Relaxed structures from a DFT study of CH3C(CH)O adsorbed on Al/Ru-terminated RuAl(110)

They can include metastable forms and reference structures, such as a clean host or a free molecule. Learned potentials proposed many of the starting structures, and made any amorphous part.

A slab (Al32C3H4ORu32), relaxed in rev-vdW-DF2 with the first 32 atoms held:
72
Lattice="10.3674 0 0 -3.4558 9.7744 0 0 0 25" pbc="T T F"
Ru 0.864 1.222 6
Al 3.456 1.222 6
Ru 6.048 1.222 6
Al 8.639 1.222 6
Al 0 3.665 6
Ru 2.592 3.665 6
Al 5.184 3.665 6
Ru 7.776 3.665 6
Ru -0.864 6.109 6
Al 1.728 6.109 6
Ru 4.32 6.109 6
Al 6.912 6.109 6
Al -1.728 8.553 6
Ru 0.864 8.553 6
Al 3.456 8.553 6
Ru 6.048 8.553 6
Al 0 0 8.116
Ru 2.592 0 8.116
Al 5.184 0 8.116
Ru 7.776 0 8.116
Ru -0.864 2.444 8.116
Al 1.728 2.444 8.116
Ru 4.32 2.444 8.116
Al 6.912 2.444 8.116
Al -1.728 4.887 8.116
Ru 0.864 4.887 8.116
Al 3.456 4.887 8.116
Ru 6.048 4.887 8.116
Ru -2.592 7.331 8.116
Al 0 7.331 8.116
Ru 2.592 7.331 8.116
Al 5.184 7.331 8.116
Ru 0.846 1.236 10.217
Al 3.433 1.199 10.163
Ru 6.034 1.229 10.226
Al 8.622 1.21 10.192
Al -0.002 3.69 10.2
Ru 2.596 3.652 10.21
Al 5.175 3.654 10.24
Ru -0.861 6.129 10.19
Al 1.73 6.111 10.206
Ru 4.329 6.108 10.223
Al 6.911 6.118 10.206
Ru 0.876 8.548 10.21
Al -1.718 8.571 10.227
Al 3.461 8.552 10.212
Ru 6.059 8.553 10.208
Ru 7.753 3.664 10.281
Ru 2.67 0.075 12.313
Ru -0.806 2.386 12.254
Al 1.72 2.481 12.343
Al -1.691 4.892 12.303
Ru 0.843 4.92 12.304
Al 3.395 4.91 12.268
Ru -2.568 7.298 12.298
Ru 2.585 7.334 12.31
Al 5.2 7.323 12.335
Al -0.011 7.375 12.344
Ru 4.368 9.753 12.301
Ru 4.293 2.399 12.392
Al 6.936 2.352 12.392
Ru 5.97 4.887 12.395
Al -3.382 9.724 12.358
Al 1.788 9.764 12.356
O 7.061 3.551 13.883
C 4.68 3.787 13.865
C 5.956 4.132 14.422
H 3.863 4.185 14.499
H 7.084 5.52 15.598
C 6.181 4.901 15.684
H 5.321 5.543 15.912
H 6.327 4.196 16.521

A slab (Al32C3H4ORu32), relaxed in rev-vdW-DF2 with the first 32 atoms held:
72
Lattice="10.3674 0 0 -3.4558 9.7744 0 0 0 25" pbc="T T F"
Ru 0.864 1.222 6
Al 3.456 1.222 6
Ru 6.048 1.222 6
Al 8.639 1.222 6
Al 0 3.665 6
Ru 2.592 3.665 6
Al 5.184 3.665 6
Ru 7.776 3.665 6
Ru -0.864 6.109 6
Al 1.728 6.109 6
Ru 4.32 6.109 6
Al 6.912 6.109 6
Al -1.728 8.553 6
Ru 0.864 8.553 6
Al 3.456 8.553 6
Ru 6.048 8.553 6
Al 0 0 8.116
Ru 2.592 0 8.116
Al 5.184 0 8.116
Ru 7.776 0 8.116
Ru -0.864 2.444 8.116
Al 1.728 2.444 8.116
Ru 4.32 2.444 8.116
Al 6.912 2.444 8.116
Al -1.728 4.887 8.116
Ru 0.864 4.887 8.116
Al 3.456 4.887 8.116
Ru 6.048 4.887 8.116
Ru -2.592 7.331 8.116
Al 0 7.331 8.116
Ru 2.592 7.331 8.116
Al 5.184 7.331 8.116
Ru 0.864 1.215 10.243
Al 3.466 1.223 10.201
Ru 6.055 1.224 10.21
Al 8.638 1.24 10.221
Al -0.004 3.661 10.23
Ru 2.602 3.667 10.198
Al 5.197 3.677 10.223
Ru 7.789 3.668 10.21
Ru -0.865 6.117 10.22
Al 1.736 6.101 10.209
Ru 4.322 6.111 10.213
Al 6.913 6.101 10.199
Al 3.443 8.546 10.205
Ru 6.032 8.539 10.186
Ru 0.858 8.552 10.198
Al -1.728 8.55 10.272
Al 6.779 9.695 12.222
Ru 7.663 0.043 12.272
Al 1.769 2.446 12.31
Ru 4.328 2.432 12.296
Al 6.895 2.514 12.326
Al -1.694 4.869 12.328
Ru 0.894 4.882 12.302
Al 3.494 4.874 12.347
Ru 6.096 4.96 12.318
Al 0.04 7.304 12.286
Ru 2.595 7.321 12.298
Al 5.167 7.361 12.34
Al 1.673 9.752 12.336
Ru 9.495 2.431 12.35
Ru -0.853 9.763 12.432
Ru -2.594 7.367 12.463
O -0.029 0.775 13.83
C -1.912 8.705 13.928
C 1.199 0.276 14.28
H -1.3 8.174 14.677
H 1.716 2.026 15.434
C 1.683 0.933 15.543
H 2.684 0.575 15.815
H 0.98 0.698 16.361

A slab (Al32C3H4ORu32), relaxed in rev-vdW-DF2 with the first 32 atoms held:
72
Lattice="10.3674 0 0 -3.4558 9.7744 0 0 0 25" pbc="T T F"
Ru 0.864 1.222 6
Al 3.456 1.222 6
Ru 6.048 1.222 6
Al 8.639 1.222 6
Al 0 3.665 6
Ru 2.592 3.665 6
Al 5.184 3.665 6
Ru 7.776 3.665 6
Ru -0.864 6.109 6
Al 1.728 6.109 6
Ru 4.32 6.109 6
Al 6.912 6.109 6
Al -1.728 8.553 6
Ru 0.864 8.553 6
Al 3.456 8.553 6
Ru 6.048 8.553 6
Al 0 0 8.116
Ru 2.592 0 8.116
Al 5.184 0 8.116
Ru 7.776 0 8.116
Ru -0.864 2.444 8.116
Al 1.728 2.444 8.116
Ru 4.32 2.444 8.116
Al 6.912 2.444 8.116
Al -1.728 4.887 8.116
Ru 0.864 4.887 8.116
Al 3.456 4.887 8.116
Ru 6.048 4.887 8.116
Ru -2.592 7.331 8.116
Al 0 7.331 8.116
Ru 2.592 7.331 8.116
Al 5.184 7.331 8.116
Al 3.448 1.234 10.206
Ru 6.04 1.228 10.204
Al -0.017 3.658 10.213
Ru 2.589 3.681 10.194
Al 5.173 3.681 10.195
Ru 7.773 3.662 10.217
Ru -0.861 6.105 10.21
Al 1.729 6.115 10.228
Ru 4.32 6.117 10.211
Al 6.907 6.106 10.211
Al -1.725 8.544 10.194
Ru 0.862 8.555 10.21
Al 3.45 8.56 10.158
Ru 6.041 8.565 10.245
Ru 0.847 1.212 10.253
Al 8.635 1.222 10.271
Al 6.848 2.465 12.25
Al 5.17 0.067 12.332
Al 1.746 2.422 12.302
Ru 4.289 2.505 12.291
Ru 0.853 4.833 12.304
Al 8.622 4.839 12.342
Al 3.403 4.95 12.347
Ru 6.01 4.881 12.304
Ru -2.493 7.27 12.288
Ru 2.694 7.432 12.29
Al -3.354 9.653 12.346
Ru -0.794 9.714 12.277
Ru 9.444 2.433 12.443
Al 0.113 7.279 12.361
Al 5.283 7.305 12.357
Ru 4.276 9.717 12.453
C 7.988 1.627 13.794
O -0.183 0.846 13.883
C 8.826 0.548 14.226
H 7.251 2.02 14.514
H 5.8 8.633 15.487
C 5.228 9.571 15.516
H 4.175 9.335 15.715
H 9.081 0.412 16.343

A slab (Al32C3H4ORu32), relaxed in rev-vdW-DF2 with the first 32 atoms held:
72
Lattice="10.3674 0 0 -3.4558 9.7744 0 0 0 25" pbc="T T F"
Ru 0.864 1.222 6
Al 3.456 1.222 6
Ru 6.048 1.222 6
Al 8.639 1.222 6
Al 0 3.665 6
Ru 2.592 3.665 6
Al 5.184 3.665 6
Ru 7.776 3.665 6
Ru -0.864 6.109 6
Al 1.728 6.109 6
Ru 4.32 6.109 6
Al 6.912 6.109 6
Al -1.728 8.553 6
Ru 0.864 8.553 6
Al 3.456 8.553 6
Ru 6.048 8.553 6
Al 0 0 8.116
Ru 2.592 0 8.116
Al 5.184 0 8.116
Ru 7.776 0 8.116
Ru -0.864 2.444 8.116
Al 1.728 2.444 8.116
Ru 4.32 2.444 8.116
Al 6.912 2.444 8.116
Al -1.728 4.887 8.116
Ru 0.864 4.887 8.116
Al 3.456 4.887 8.116
Ru 6.048 4.887 8.116
Ru -2.592 7.331 8.116
Al 0 7.331 8.116
Ru 2.592 7.331 8.116
Al 5.184 7.331 8.116
Al 3.464 1.224 10.206
Ru 6.044 1.233 10.208
Al 8.634 1.202 10.192
Al 0.023 3.672 10.2
Ru 2.61 3.675 10.19
Al 5.198 3.681 10.227
Ru 7.795 3.653 10.218
Ru -0.878 6.109 10.21
Al 1.729 6.111 10.206
Ru 4.311 6.119 10.21
Al 6.897 6.08 10.163
Al -1.736 8.54 10.239
Ru 6.058 8.543 10.226
Ru 0.86 8.561 10.223
Al 3.453 8.558 10.212
Ru 0.87 1.2 10.28
Al 5.17 0.014 12.335
Ru 7.739 0.039 12.301
Al 1.719 2.479 12.303
Ru 4.28 2.456 12.297
Ru 9.428 2.479 12.254
Al -1.691 4.893 12.343
Ru 0.902 4.878 12.304
Al 3.5 4.892 12.344
Ru 6.092 4.986 12.313
Al 0.041 7.281 12.268
Ru 2.597 7.326 12.31
Al 6.838 2.497 12.358
Ru 7.743 7.291 12.393
Al 5.154 7.385 12.356
Ru -0.839 9.701 12.394
Al 6.816 9.768 12.392
O 0.996 0.512 13.882
C -1.446 8.12 13.866
C -1.545 9.439 14.422
H -0.799 7.483 14.501
H 2.852 1.189 15.595
C 2.563 0.132 15.683
H -0.004 9.304 15.912
H 1.849 0.041 16.519

A slab (Al32C3H4ORu32), relaxed in rev-vdW-DF2 with the first 32 atoms held:
72
Lattice="10.3674 0 0 -3.4558 9.7744 0 0 0 25" pbc="T T F"
Ru 0.864 1.222 6
Al 3.456 1.222 6
Ru 6.048 1.222 6
Al 8.639 1.222 6
Al 0 3.665 6
Ru 2.592 3.665 6
Al 5.184 3.665 6
Ru 7.776 3.665 6
Ru -0.864 6.109 6
Al 1.728 6.109 6
Ru 4.32 6.109 6
Al 6.912 6.109 6
Al -1.728 8.553 6
Ru 0.864 8.553 6
Al 3.456 8.553 6
Ru 6.048 8.553 6
Al 0 0 8.116
Ru 2.592 0 8.116
Al 5.184 0 8.116
Ru 7.776 0 8.116
Ru -0.864 2.444 8.116
Al 1.728 2.444 8.116
Ru 4.32 2.444 8.116
Al 6.912 2.444 8.116
Al -1.728 4.887 8.116
Ru 0.864 4.887 8.116
Al 3.456 4.887 8.116
Ru 6.048 4.887 8.116
Ru -2.592 7.331 8.116
Al 0 7.331 8.116
Ru 2.592 7.331 8.116
Al 5.184 7.331 8.116
Ru 0.862 1.224 10.21
Al 3.449 1.227 10.205
Ru 6.054 1.22 10.198
Al 8.646 1.231 10.191
Al -0.006 3.667 10.228
Ru 2.586 3.665 10.207
Al 5.171 3.663 10.206
Ru 7.767 3.668 10.208
Ru -0.868 6.114 10.207
Al 1.722 6.101 10.192
Al 6.909 6.112 10.194
Ru 0.867 8.548 10.196
Ru 6.034 8.55 10.244
Al -1.729 8.564 10.205
Ru 4.318 6.126 10.253
Al 3.456 8.554 10.264
Ru 2.582 0.019 12.3
Al 5.132 0.036 12.259
Ru 4.298 2.445 12.301
Al 6.889 2.413 12.336
Ru 9.467 2.385 12.31
Al 1.688 2.471 12.344
Al -1.658 4.839 12.347
Ru 6.123 4.833 12.268
Ru 0.905 4.937 12.307
Al 3.475 4.884 12.32
Ru -2.516 7.284 12.269
Al 0.021 7.362 12.337
Al 6.916 9.752 12.327
Ru 7.739 -0.001 12.42
Al 5.275 7.28 12.389
Ru 2.57 7.368 12.413
C 3.409 8.594 13.958
O 5.286 7.162 14.273
H 2.666 9.124 14.574
C 4.293 7.83 14.773
C 4.135 7.745 16.26
H 3.954 6.695 16.542
H 3.312 8.368 16.628
H 5.077 8.047 16.742
